Computed values

## LaY2Sc3O9 (space group #1), hafnium substituting for yttrium (Hf_{Y}) (site 1 of 2), substituted fraction x = 1/4
mBEEF results
calculated widest gap in the density of states around E_F: 3.691 eV
calculated energy gap between occupied and unoccupied states: 0.000 eV

## Ga2SSe2 (space group #44), neutral antisite selenium on the sulfur sublattice (Se_{S}), 45-atom host supercell
evGW0@PBEsol results
calculated widest gap in the density of states around E_F: 2.341 eV
calculated energy gap between occupied and unoccupied states: 2.341 eV

## Cd7HgS4Se4 (space group #1)
HSEsol results
calculated widest gap in the density of states around E_F: 1.413 eV
calculated energy gap between occupied and unoccupied states: 1.413 eV

## ZrSn2O6 (space group #162), hafnium substituting for zirconium (Hf_{Zr}), substituted fraction x = 1/6
r2SCAN results
calculated widest gap in the density of states around E_F: 3.905 eV
calculated energy gap between occupied and unoccupied states: 3.905 eV